Calculated properties

* K3Na2AuO2Te in P-4m2: HSE06 lattice parameter along the a axis 5.135 angstrom, c 9.217 angstrom, crystallographic density D_x 3.552 g/cm3, mean nearest-neighbor separation 2.482 angstrom, shortest O–neighbor distance in the first coordination shell 1.995 angstrom, first-shell O bond distance (max.) 1.995 angstrom
* PbS2 in I4/mcm: SevenNet-0 (machine-learned potential) volume 24.4 Å^3/atom
* MnNi5Ga4 in P4/mmm: mBEEF electronic density of states near the Fermi level (within about 0.2 eV) 0.474 states/eV per atom, spin polarisation of the electronic states near the Fermi level -16.32 %, maximum atom-resolved spin moment 3.793 Bohr magnetons
* SbSe in Imm2, -1.5% biaxial strain in the (010) plane: r2SCAN+D3(BJ) electronic density of states near the Fermi level (within about 0.2 eV) 0.056 states/eV per atom, elastic strain energy 5.006 meV/atom, average in-plane normal stress (+ tensile, − compressive) -1.918 GPa
* LaNiAs2 in P4/nmm: PBEsol volume 19.7 Å^3/atom
* TaTiPt2 in P4/mmm, on the lattice of TaTiRu2: TM electronic density of states near the Fermi level (within about 0.2 eV) 1.239 states/eV per atom, average electron speed at the Fermi level 4.203 10⁵ m/s
* VPtAl in P63/mmc: LAK volume 15.3 Å^3/atom
* Mo2Re2S3Te5 in P3m1, at 1 GPa: HSE06 electronic density of states near the Fermi level (within about 0.4 eV) 0.224 states/eV per atom, spin polarisation of the electronic states near the Fermi level 45.07 %, maximum atom-resolved spin moment 0.792 Bohr magnetons
* C12H10N2Te2 in P1, at 4.5 GPa: PET-OMAD-S+D3(BJ) (machine-learned potential) volume 9.1 Å^3/atom
* Sn7Si4C3 in R3m: PBEsol formation energy from the elements 0.49 eV atom⁻¹
* Al3B2Sb5 in I-4m2: HSE12 calculated direct band gap 0.950 eV
* Ta7Co6 in R-3m, -1% biaxial strain in the (0001) plane: SevenNet-l3i5 (machine-learned potential) volume 14.3 Å^3/atom